Calculated properties

DFT-HSE06 predicts that ZnCd4Se2Te3(010) surface [Imm2] (film 8.8 angstroms in thickness) has an average nearest-neighbour interatomic distance of 2.655 Å, a separation of the film's two opposite outermost atomic planes of 7.384 Å and a closest atom–atom distance of 2.597 Å. DFT-r2SCAN predicts that RuYSi(010) surface [Pnma] (film 4.3 angstroms in thickness) has an average nearest-neighbour interatomic distance of 2.455 Å, a separation of the film's two opposite outermost atomic planes of 2.437 Å and a closest atom–atom distance of 2.301 Å. DFT-PBEsol gives a (110) film of HfAl (about 12 Å thick, with Zr for the outermost Hf) an average nearest-neighbour interatomic distance of 2.722 Å, a thickness between the outermost atoms of 10.90 Å and a nearest-neighbour distance from a substitution site to the rest of the slab of 2.809 Å. DFT-PBEsol predicts that a (11-20)-cut slab of HgAsP (slab thickness of about 9 Å, indexed in the ordered cell, P atoms nearest the surface replaced with Sb) has an average nearest-neighbour interatomic distance of 2.543 Å, a thickness between the outermost atoms of 7.518 Å and a nearest-neighbour distance from a substitution site to the rest of the slab of 2.619 Å. DFT-HSE06 gives MgBa2AsSb(100) surface [Cmc21] (film 7.1 angstroms in thickness) an average nearest-neighbour interatomic distance of 2.946 Å, a separation of the film's two opposite outermost atomic planes of 5.280 Å and a closest atom–atom distance of 2.559 Å. DFT-r2SCAN gives Al3NiY3Ge2(10-10) surface [P-62m] (film 11.9 angstroms in thickness) an average nearest-neighbour interatomic distance of 2.690 Å, a separation of the film's two opposite outermost atomic planes of 10.74 Å and a closest atom–atom distance of 2.554 Å. DFT-r2SCAN gives Pt2La2SbP(11-20) surface [P3m1] (film 8.8 angstroms in thickness) an average nearest-neighbour interatomic distance of 2.675 Å, a separation of the film's two opposite outermost atomic planes of 7.780 Å and a closest atom–atom distance of 2.398 Å. DFT-HSE06 gives Sn2Pb3Se4Te(11-20) surface [R3m] (film 6.5 angstroms in thickness) an average nearest-neighbour interatomic distance of 2.744 Å, a separation of the film's two opposite outermost atomic planes of 4.599 Å and a closest atom–atom distance of 2.512 Å. DFT-r2SCAN gives Ga2In2PSb3(11-20) surface [P3m1] (film 6.5 angstroms in thickness) an average nearest-neighbour interatomic distance of 2.575 Å, a separation of the film's two opposite outermost atomic planes of 5.164 Å and a closest atom–atom distance of 2.295 Å. DFT-PBEsol predicts that a (11-20)-cut slab of GaRhCaSr (slab thickness of about 11 Å, indexed in the ordered cell, Ga atoms nearest the surface replaced with In) has an average nearest-neighbour interatomic distance of 2.698 Å, a thickness between the outermost atoms of 9.297 Å and a nearest-neighbour distance from a substitution site to the rest of the slab of 2.594 Å. DFT-HSE06 gives rhombohedral NaN3(10-10) surface (film 6.3 angstroms in thickness) an average nearest-neighbour interatomic distance of 1.448 Å, a separation of the film's two opposite outermost atomic planes of 7.482 Å and a closest atom–atom distance of 1.157 Å. DFT-r2SCAN predicts that AlY8(110) surface [I4/mmm] (film 7.4 angstroms in thickness) has an average nearest-neighbour interatomic distance of 3.294 Å, a separation of the film's two opposite outermost atomic planes of 4.631 Å and a closest atom–atom distance of 3.283 Å. DFT-HSE06 predicts that ThNa2As2(10-11) surface [P-3m1] (film 6.9 angstroms in thickness) has an average nearest-neighbour interatomic distance of 2.744 Å, a separation of the film's two opposite outermost atomic planes of 6.462 Å and a closest atom–atom distance of 2.598 Å. DFT-r2SCAN gives Zn2PdBa(001) surface [Cmcm] (film 11.3 angstroms in thickness) an average nearest-neighbour interatomic distance of 2.701 Å, a separation of the film's two opposite outermost atomic planes of 10.05 Å and a closest atom–atom distance of 2.510 Å. DFT-PBEsol predicts that Al(110) surface [I4/mmm] (film 10.0 angstroms in thickness) (remark: doubtful: the k-mesh, or the interpolation on it, may be too coarse) has an average nearest-neighbour interatomic distance of 2.848 Å and a closest atom–atom distance of 2.848 Å. DFT-r2SCAN predicts that SnNbTa(110) surface [I4mm] (film 12.4 angstroms in thickness) has an average nearest-neighbour interatomic distance of 2.814 Å, a separation of the film's two opposite outermost atomic planes of 10.67 Å and a closest atom–atom distance of 2.721 Å.